## AlIn<sub>7</sub>P<sub>2</sub>Sb<sub>6</sub> in Pm
PET-OMat-S (machine-learned potential) results
bulk modulus: 41 GPa

## Ag<sub>2</sub>MnSiS<sub>4</sub> in I-42m
HSE06 results
bulk modulus: 61 GPa

## V9W in P21/m
PBEsol results
bulk modulus: 209 GPa

## Pd5Ag4Zn in P4/mmm
PET-OMAD-S (machine-learned potential) results
bulk modulus: 146 GPa

## Bi4MoWO12 in C2
PET-OMat-S (machine-learned potential) results
bulk modulus: 62 GPa

## BeHg<sub>3</sub>Te<sub>4</sub> in P-43m
SevenNet-0 (machine-learned potential) results
bulk modulus: 36 GPa

## ordered K<sub>0.5</sub>Na<sub>0.5</sub>H in P4/mmm
PBEsol results
bulk modulus: 19 GPa

## FrAgSnCl<sub>2</sub>F<sub>4</sub> in C2
r2SCAN results
bulk modulus: 17 GPa

## SrZn<sub>2</sub>In in R3m
PBEsol results
bulk modulus: 45 GPa

## Pt<sub>2</sub>AuAg<sub>8</sub> in C2/m
EAM (force field) results
bulk modulus: 121 GPa

## AuSnSb in P2<sub>1</sub>3
PBEsol results
bulk modulus: 83 GPa

## Ca3Au4Ge2 in C2/m
PBEsol results
bulk modulus: 69 GPa

## WMo<sub>2</sub>Al in P4<sub>2</sub>/mmc
r2SCAN results
bulk modulus: 247 GPa

## Ba<sub>3</sub>SrTa<sub>2</sub>O<sub>9</sub> in P-3m1
SevenNet-l3i5 (machine-learned potential) results
bulk modulus: 87 GPa

## Na<sub>2</sub>InGaSe<sub>4</sub> in I-4
PBEsol results
bulk modulus: 26 GPa

## HfTi<sub>5</sub>Nb<sub>2</sub>N<sub>8</sub> in I4/mmm
HSE06 results
bulk modulus: 314 GPa

## Ti<sub>4</sub>IrCo in P4/mmm
PET-OMat-S (machine-learned potential) results
bulk modulus: 156 GPa

## Pt4Cu in I4/m
MACE-MPA-0 (machine-learned potential) results
bulk modulus: 227 GPa

## Ti<sub>5</sub>VGa<sub>6</sub> in Immm
PBEsol results
bulk modulus: 134 GPa

## La2IrRhAu in Pm
PBEsol results
bulk modulus: 94 GPa

## Y<sub>6</sub>Cu<sub>2</sub>Zn<sub>3</sub>Ag in I4mm
r2SCAN results
bulk modulus: 69 GPa

## MgPt3 in Pm-3m
r2SCAN results
bulk modulus: 206 GPa

## YNpSb<sub>2</sub> in P4/mmm
PBEsol results
bulk modulus: 66 GPa

## SrYAu<sub>2</sub>Zn<sub>2</sub> in C2/m
SevenNet-l3i5 (machine-learned potential) results
bulk modulus: 50 GPa